{"formula": "otherwise Cl-passivated Si(001)-2×1 surface", "case": "reaction SiCl2(g) → SiCl2* (addition to dangling bonds; the Si atom bridges the two sites) at the two atoms of one dimer (bare Ge and bare Ge), A = 2.36 nm² per surface cell", "xc": "rev-vdW-DF2//r2SCAN+rVV10", "remark": "not checked against measurements; one of the step's bonds has already formed", "adsorption energy before reaction (negative if bound) [eV]": -1.19}
{"formula": "otherwise hydrogen-covered (0001) face of 4H-SiC with bilayer steps", "case": "reaction GeH4(g) → GeH3* + H* (dissociative adsorption; GeH3 goes to the C atom and H to the Si atom) at an atom of a step's edge and a top atom bonded to it (bare C and bare Si), A = 2.62 nm² per surface cell", "xc": "HSE06-D3(BJ)//r2SCAN+rVV10", "remark": "not checked against measurements", "adsorption energy before reaction (negative if bound) [eV]": -0.60, "reaction energy (from the separated reactants to the product) [eV]": -2.70, "reaction energy (from the separated reactants to the product, at the best site found) [eV]": -3.26}